Relaxed structures from a DFT study of Ge on As's site at the As core of the Lomer edge dislocation in GaAs (F-43m)

They can include metastable forms and reference structures, such as a clean host or a free molecule. Learned potentials proposed many of the starting structures, and made any amorphous part.

The defect in the dipole's cell (As279Ga280Ge, net moment 0.5 μB), relaxed in r2SCAN:
560
Lattice="19.9079 -20.1493 -2.0116 19.9108 20.1493 1.9971 0 0 16.0337" pbc="T T T"
Ga 19.95 -18.002 -0.008
As 22.044 -16.564 -0.009
As 18.074 -16.507 -0.009
Ga 24.438 -12.283 -0.01
Ga 20.446 -12.248 -0.009
Ga 16.549 -12.141 -0.008
Ga 12.632 -11.978 -0.006
As 26.512 -10.884 -0.01
As 18.534 -10.753 -0.008
As 22.457 -10.812 -0.01
As 10.615 -10.672 -0.005
As 14.639 -10.677 -0.008
Ga 8.626 -6.675 -0.002
Ga 12.599 -6.675 -0.008
Ga 16.501 -6.563 -0.008
Ga 20.37 -6.475 -0.009
Ga 24.38 -6.461 -0.01
Ga 28.515 -6.34 -0.011
Ga 32.537 -6.341 -0.013
As 10.614 -5.365 -0.004
As 6.723 -5.224 -0.002
As 14.504 -5.224 -0.006
As 18.355 -5.036 -0.008
As 22.313 -5.026 -0.008
As 26.351 -4.982 -0.011
As 34.699 -4.984 -0.013
Ge 30.524 -4.869 -0.009
Ga 9.393 -1.241 -0.005
Ga 11.827 -1.243 -0.003
Ga 5.548 -0.821 -0.002
Ga 15.675 -0.821 -0.006
Ga 1.537 -0.74 -0.001
Ga 19.692 -0.741 -0.007
Ga 23.729 -0.698 -0.008
Ga 37.32 -0.697 -0.014
Ga 27.815 -0.635 -0.011
Ga 33.235 -0.636 -0.013
As 19.553 -19.401 1.996
Ga 18.294 -15.093 1.995
Ga 22.261 -15.141 1.995
As 20.331 -13.671 1.995
As 24.348 -13.739 1.994
As 16.476 -13.517 1.997
Ga 18.537 -9.36 1.996
Ga 22.464 -9.364 1.994
Ga 26.511 -9.393 1.999
Ga 30.525 -9.389 1.994
Ga 10.615 -9.33 1.999
Ga 14.631 -9.332 1.996
As 8.605 -8.016 2.002
As 12.626 -8.016 1.997
As 16.581 -7.932 1.997
As 20.474 -7.9 1.995
As 24.468 -7.929 1.992
As 28.503 -7.878 1.983
Ga 10.608 -4.034 2
Ga 6.836 -3.863 2.003
Ga 14.386 -3.863 1.997
Ga 18.161 -3.624 1.996
Ga 22.132 -3.594 1.994
Ga 26.226 -3.519 1.985
Ga 34.825 -3.518 1.981
Ga 30.526 -3.402 1.953
As 8.787 -2.517 1.998
As 12.436 -2.518 2.003
As 5.115 -2.213 2.002
As 16.11 -2.212 1.998
As 20.047 -2.146 1.997
As 24.056 -2.116 1.995
As 36.992 -2.115 1.99
As 28.217 -2.019 2.002
As 32.832 -2.019 2
Ga 8.184 1.91 2
Ga 13.039 1.908 2.001
Ga 4.054 2.099 2.003
Ga 17.173 2.097 1.999
Ga 21.189 2.145 1.997
Ga 25.126 2.206 1.995
Ga 35.926 2.208 1.987
Ga 28.794 2.676 1.991
Ga 32.258 2.677 1.99
As 10.614 3.107 2.001
As 6.241 3.466 2
As 14.987 3.461 2.002
As 19.095 3.581 1.999
As 23.066 3.639 1.998
As 26.771 3.932 1.994
As 34.281 3.933 1.991
As 30.526 4.277 1.992
Ga 8.604 7.725 2.001
Ga 12.629 7.725 2
Ga 16.702 7.864 2
Ga 20.694 7.898 1.999
Ga 24.592 8.007 1.996
Ga 28.51 8.171 1.993
As 10.617 9.247 2
As 14.629 9.264 2
As 18.683 9.334 2
As 22.606 9.394 1.997
As 26.503 9.472 1.996
Ga 24.638 13.585 1.997
Ga 16.763 13.689 1.999
Ga 20.771 13.673 1.998
As 18.828 15.123 1.998
As 22.784 15.112 1.997
Ga 19.949 -18.002 4
As 22.043 -16.565 3.999
As 18.075 -16.506 4.001
Ga 24.435 -12.286 4
Ga 20.446 -12.248 3.999
Ga 16.549 -12.141 4.001
Ga 12.632 -11.978 4.002
As 26.509 -10.89 3.999
As 18.534 -10.753 4
As 22.457 -10.812 3.998
As 10.616 -10.671 4.003
As 14.639 -10.677 4.001
Ga 8.625 -6.674 4.006
Ga 12.6 -6.675 4.001
Ga 16.504 -6.563 4
Ga 20.376 -6.476 3.999
Ga 24.389 -6.468 3.995
Ga 28.481 -6.383 3.989
Ga 32.57 -6.383 3.988
As 10.614 -5.365 4.004
As 6.721 -5.224 4.006
As 14.507 -5.224 4.002
As 18.36 -5.036 4
As 22.323 -5.027 3.999
As 26.363 -4.975 3.993
As 34.687 -4.976 3.991
As 30.525 -4.848 4.002
Ga 9.393 -1.241 4.004
Ga 11.827 -1.243 4.005
Ga 5.548 -0.821 4.006
Ga 15.675 -0.821 4.002
Ga 1.537 -0.741 4.007
Ga 19.692 -0.742 4.001
Ga 23.73 -0.699 3.998
Ga 37.321 -0.697 3.992
Ga 27.808 -0.623 3.992
Ga 33.244 -0.622 3.988
As 7.746 0.527 4.004
As 13.479 0.524 4.006
As 3.675 0.696 4.007
As 17.554 0.694 4.003
As 21.586 0.746 4.001
As 25.617 0.825 4.003
As 35.434 0.828 3.996
As 29.281 1.341 3.998
As 31.771 1.342 3.997
Ga 10.616 4.638 4.005
Ga 6.406 4.911 4.005
Ga 14.823 4.908 4.005
Ga 18.878 5.005 4.003
Ga 22.847 5.053 4.002
Ga 26.68 5.304 3.998
Ga 34.373 5.305 3.994
Ga 30.526 5.575 3.996
As 8.582 6.214 4.004
As 12.649 6.213 4.004
As 16.791 6.406 4.005
As 20.81 6.474 4.003
As 24.665 6.631 4
As 28.517 6.838 3.998
As 32.535 6.838 3.995
Ga 14.632 10.756 4.008
Ga 18.678 10.782 4.004
Ga 22.604 10.788 4.002
Ga 26.509 10.817 4
As 16.674 12.219 4.001
As 20.666 12.248 4.002
As 24.559 12.216 4.001
As 12.638 12.27 3.993
Ga 22.976 16.525 4.001
Ga 19.009 16.556 4.001
As 21.092 18.004 4.001
As 19.55 -19.402 6.004
Ga 18.295 -15.092 6.004
Ga 22.259 -15.142 6.004
As 20.331 -13.67 6.003
As 24.346 -13.741 6.003
As 16.476 -13.517 6.005
Ga 18.537 -9.36 6.004
Ga 22.463 -9.366 6.002
Ga 26.506 -9.396 6.002
Ga 10.615 -9.33 6.007
Ga 14.632 -9.332 6.004
As 8.605 -8.015 6.01
As 12.626 -8.016 6.006
As 16.582 -7.931 6.005
As 20.476 -7.899 6.004
As 24.469 -7.929 6.001
As 28.512 -7.878 6
Ga 10.608 -4.034 6.008
Ga 6.835 -3.863 6.011
Ga 14.387 -3.863 6.005
Ga 18.164 -3.625 6.004
Ga 22.137 -3.596 6.003
Ga 26.23 -3.524 5.998
Ga 34.821 -3.524 5.996
Ga 30.526 -3.378 6.003
As 8.786 -2.517 6.006
As 12.437 -2.518 6.011
As 5.113 -2.214 6.01
As 16.112 -2.213 6.007
As 20.051 -2.147 6.005
As 24.063 -2.117 6.003
As 36.986 -2.116 5.997
As 28.224 -2.021 6
As 32.826 -2.021 5.997
Ga 8.184 1.909 6.009
Ga 13.04 1.907 6.01
Ga 4.054 2.099 6.011
Ga 17.174 2.096 6.007
Ga 21.19 2.145 6.005
Ga 25.126 2.207 6.006
Ga 35.926 2.21 5.998
Ga 28.793 2.679 5.999
Ga 32.259 2.68 5.998
As 10.614 3.106 6.009
As 6.241 3.465 6.008
As 14.987 3.461 6.01
As 19.095 3.581 6.008
As 23.066 3.64 6.007
As 26.77 3.934 6.003
As 34.281 3.935 6
As 30.525 4.279 6.002
Ga 8.603 7.721 6.01
Ga 12.63 7.72 6.009
Ga 16.704 7.86 6.01
Ga 20.695 7.898 6.007
Ga 24.593 8.007 6.005
Ga 28.51 8.171 6.002
As 10.617 9.242 6.006
As 14.631 9.259 6.009
As 18.684 9.333 6.008
As 22.607 9.394 6.006
As 26.503 9.472 6.004
Ga 24.635 13.585 6.005
Ga 16.754 13.681 6.004
Ga 20.764 13.673 6.006
As 18.817 15.122 6.004
As 22.779 15.111 6.005
Ga 19.948 -18.003 8.009
As 22.042 -16.566 8.007
As 18.075 -16.506 8.007
Ga 24.436 -12.286 8.007
Ga 20.446 -12.248 8.008
Ga 16.549 -12.141 8.009
Ga 12.632 -11.977 8.011
As 26.512 -10.887 8.006
As 18.534 -10.753 8.009
As 22.457 -10.812 8.007
As 10.616 -10.671 8.012
As 14.639 -10.676 8.009
Ga 8.625 -6.674 8.014
Ga 12.6 -6.674 8.009
Ga 16.504 -6.563 8.009
Ga 20.377 -6.476 8.008
Ga 24.387 -6.47 8.007
Ga 28.474 -6.384 8.006
Ga 32.577 -6.385 8.005
As 10.614 -5.365 8.012
As 6.72 -5.224 8.015
As 14.507 -5.224 8.011
As 18.361 -5.036 8.009
As 22.324 -5.027 8.008
As 26.362 -4.976 8.006
As 34.688 -4.976 8.004
As 30.525 -4.858 8.009
Ga 9.393 -1.241 8.012
Ga 11.827 -1.243 8.014
Ga 5.547 -0.822 8.015
Ga 15.677 -0.822 8.01
Ga 1.534 -0.742 8.016
Ga 19.695 -0.743 8.01
Ga 23.735 -0.701 8.008
Ga 37.316 -0.699 8.002
Ga 27.823 -0.628 8.007
Ga 33.229 -0.627 8.004
As 7.745 0.526 8.012
As 13.48 0.523 8.014
As 3.673 0.695 8.015
As 17.556 0.693 8.011
As 21.589 0.745 8.009
As 25.624 0.821 8.009
As 35.427 0.823 8.002
As 29.282 1.344 8.006
As 31.77 1.345 8.005
Ga 10.616 4.635 8.013
Ga 6.405 4.909 8.013
Ga 14.824 4.906 8.014
Ga 18.879 5.004 8.012
Ga 22.846 5.055 8.01
Ga 26.68 5.305 8.007
Ga 34.372 5.306 8.004
Ga 30.526 5.577 8.006
As 8.582 6.212 8.013
As 12.65 6.211 8.013
As 16.792 6.404 8.014
As 20.809 6.475 8.012
As 24.665 6.631 8.009
As 28.517 6.839 8.006
As 32.535 6.84 8.004
Ga 10.617 10.746 8.012
Ga 14.637 10.752 8.011
Ga 18.678 10.78 8.012
Ga 22.603 10.788 8.01
Ga 26.509 10.817 8.008
As 16.673 12.219 8.01
As 20.664 12.248 8.01
As 24.558 12.216 8.009
As 12.63 12.271 8.01
Ga 22.973 16.524 8.009
Ga 19.004 16.553 8.009
As 21.088 18.003 8.008
As 19.552 -19.402 10.013
Ga 18.294 -15.094 10.012
Ga 22.259 -15.142 10.011
As 20.33 -13.671 10.011
As 24.346 -13.741 10.01
As 16.476 -13.517 10.014
Ga 18.537 -9.36 10.013
Ga 22.463 -9.367 10.012
Ga 26.506 -9.397 10.011
Ga 10.615 -9.33 10.016
Ga 14.632 -9.331 10.013
As 8.605 -8.015 10.019
As 12.626 -8.015 10.014
As 16.582 -7.931 10.013
As 20.476 -7.899 10.013
As 24.469 -7.929 10.012
As 28.512 -7.879 10.012
Ga 10.608 -4.034 10.016
Ga 6.835 -3.863 10.02
Ga 14.387 -3.863 10.014
Ga 18.164 -3.625 10.013
Ga 22.138 -3.596 10.013
Ga 26.23 -3.524 10.015
Ga 34.822 -3.524 10.013
Ga 30.526 -3.375 10.015
As 8.786 -2.517 10.015
As 12.437 -2.518 10.019
As 5.113 -2.214 10.019
As 16.112 -2.213 10.015
As 20.052 -2.147 10.014
As 24.063 -2.117 10.014
As 36.986 -2.116 10.008
As 28.224 -2.021 10.015
As 32.827 -2.021 10.012
Ga 8.183 1.908 10.017
Ga 13.04 1.906 10.018
Ga 4.053 2.098 10.019
Ga 17.174 2.095 10.015
Ga 21.191 2.144 10.013
Ga 25.126 2.208 10.012
Ga 35.927 2.21 10.005
Ga 28.793 2.679 10.012
Ga 32.259 2.68 10.012
As 10.614 3.105 10.017
As 6.24 3.464 10.017
As 14.988 3.46 10.018
As 19.096 3.58 10.016
As 23.066 3.64 10.013
As 26.771 3.933 10.011
As 34.281 3.935 10.008
As 30.525 4.279 10.009
Ga 8.602 7.718 10.017
Ga 12.631 7.718 10.017
Ga 16.704 7.86 10.017
Ga 20.695 7.898 10.016
Ga 24.592 8.007 10.013
Ga 28.51 8.171 10.011
As 10.617 9.24 10.017
As 14.629 9.261 10.016
As 18.683 9.333 10.016
As 22.606 9.394 10.014
As 26.503 9.473 10.013
Ga 24.634 13.585 10.014
Ga 16.755 13.678 10.016
Ga 20.764 13.672 10.015
As 18.817 15.122 10.014
As 22.778 15.111 10.013
Ga 19.949 -18.002 12.018
As 22.043 -16.565 12.016
As 18.074 -16.507 12.017
Ga 24.435 -12.286 12.014
Ga 20.445 -12.249 12.016
Ga 16.549 -12.141 12.018
Ga 12.632 -11.978 12.019
As 26.51 -10.889 12.014
As 18.534 -10.753 12.017
As 22.456 -10.813 12.015
As 10.615 -10.672 12.02
As 14.639 -10.677 12.017
Ga 8.625 -6.674 12.023
Ga 12.6 -6.674 12.018
Ga 16.504 -6.563 12.017
Ga 20.376 -6.476 12.017
Ga 24.389 -6.468 12.018
Ga 28.48 -6.385 12.022
Ga 32.572 -6.385 12.019
As 10.614 -5.365 12.021
As 6.721 -5.224 12.023
As 14.507 -5.224 12.019
As 18.36 -5.036 12.018
As 22.323 -5.027 12.018
As 26.363 -4.975 12.02
As 34.687 -4.976 12.018
As 30.526 -4.851 12.012
Ga 9.393 -1.241 12.02
Ga 11.827 -1.243 12.022
Ga 5.548 -0.822 12.023
Ga 15.676 -0.822 12.019
Ga 1.536 -0.741 12.024
Ga 19.692 -0.742 12.018
Ga 23.729 -0.699 12.019
Ga 37.32 -0.698 12.012
Ga 27.806 -0.623 12.025
Ga 33.245 -0.623 12.021
As 7.746 0.526 12.021
As 13.479 0.523 12.023
As 3.674 0.696 12.023
As 17.554 0.693 12.02
As 21.586 0.747 12.018
As 25.616 0.826 12.015
As 35.434 0.828 12.008
As 29.282 1.34 12.014
As 31.771 1.341 12.014
Ga 10.615 4.635 12.021
Ga 6.405 4.909 12.021
Ga 14.824 4.906 12.022
Ga 18.879 5.004 12.019
Ga 22.847 5.053 12.019
Ga 26.68 5.304 12.016
Ga 34.373 5.305 12.012
Ga 30.526 5.576 12.014
As 8.582 6.211 12.021
As 12.65 6.21 12.021
As 16.792 6.404 12.021
As 20.81 6.474 12.02
As 24.665 6.631 12.017
As 28.517 6.838 12.015
As 32.535 6.839 12.012
Ga 10.617 10.745 12.022
Ga 14.637 10.751 12.021
Ga 18.678 10.78 12.021
Ga 22.603 10.788 12.019
Ga 26.509 10.818 12.017
As 16.673 12.218 12.021
As 20.664 12.248 12.019
As 24.558 12.216 12.018
As 12.631 12.269 12.022
Ga 22.973 16.524 12.018
Ga 19.004 16.553 12.02
As 21.088 18.003 12.017
As 19.553 -19.401 14.021
Ga 18.295 -15.093 14.021
Ga 22.261 -15.141 14.02
As 20.331 -13.671 14.02
As 24.348 -13.739 14.019
As 16.476 -13.517 14.022
Ga 18.537 -9.36 14.021
Ga 22.463 -9.365 14.019
Ga 26.511 -9.393 14.015
Ga 30.525 -9.391 14.016
Ga 10.615 -9.33 14.024
Ga 14.631 -9.332 14.021
As 8.605 -8.016 14.027
As 12.626 -8.016 14.022
As 16.581 -7.932 14.022
As 20.474 -7.899 14.021
As 24.468 -7.929 14.022
As 28.504 -7.879 14.029
Ga 10.608 -4.034 14.025
Ga 6.836 -3.863 14.028
Ga 14.386 -3.863 14.022
Ga 18.161 -3.624 14.022
Ga 22.131 -3.595 14.022
Ga 26.224 -3.517 14.029
Ga 34.826 -3.518 14.027
As 8.787 -2.517 14.023
As 12.436 -2.518 14.028
As 5.115 -2.213 14.027
As 16.11 -2.212 14.024
As 20.047 -2.146 14.023
As 24.055 -2.116 14.021
As 36.993 -2.115 14.016
As 28.217 -2.02 14.012
As 32.832 -2.02 14.008
Ga 8.184 1.909 14.026
Ga 13.04 1.908 14.026
Ga 4.054 2.099 14.028
Ga 17.173 2.096 14.024
Ga 21.189 2.145 14.022
Ga 25.126 2.206 14.023
Ga 35.926 2.208 14.017
Ga 28.794 2.676 14.02
Ga 32.258 2.677 14.02
As 10.614 3.106 14.026
As 6.241 3.465 14.026
As 14.987 3.461 14.027
As 19.094 3.581 14.025
As 23.066 3.64 14.023
As 26.771 3.932 14.019
As 34.281 3.933 14.016
As 30.526 4.277 14.018
Ga 8.602 7.72 14.025
Ga 12.631 7.719 14.024
Ga 16.705 7.86 14.024
Ga 20.695 7.897 14.024
Ga 24.592 8.007 14.021
Ga 28.51 8.171 14.019
As 10.617 9.241 14.027
As 14.631 9.259 14.024
As 18.684 9.333 14.025
As 22.607 9.394 14.022
As 26.503 9.472 14.021
Ga 24.634 13.585 14.022
Ga 16.754 13.681 14.027
Ga 20.764 13.673 14.024
As 18.817 15.122 14.024
As 22.779 15.111 14.022
Ga 30.529 -3.404 14.062
As 7.746 0.527 16.029
As 13.479 0.524 16.032
As 3.675 0.696 16.032
As 17.553 0.694 16.028
As 21.585 0.747 16.026
As 25.621 0.821 16.026
As 35.43 0.823 16.019
As 29.282 1.337 16.023
As 31.771 1.337 16.022
Ga 10.615 4.638 16.03
Ga 6.406 4.911 16.03
Ga 14.823 4.908 16.03
Ga 18.878 5.005 16.028
Ga 22.846 5.054 16.027
Ga 26.68 5.303 16.024
Ga 34.373 5.305 16.02
Ga 30.526 5.575 16.022
As 8.582 6.214 16.031
As 12.649 6.213 16.03
As 16.791 6.406 16.03
As 20.809 6.475 16.028
As 24.665 6.63 16.025
As 28.517 6.838 16.023
As 32.535 6.839 16.02
Ga 14.632 10.756 16.026
Ga 18.678 10.781 16.029
Ga 22.603 10.788 16.027
Ga 26.509 10.817 16.025
As 16.674 12.219 16.031
As 20.666 12.248 16.028
As 24.559 12.216 16.026
As 12.638 12.27 16.039
Ga 22.976 16.525 16.026
Ga 19.009 16.556 16.028
As 21.092 18.004 16.026
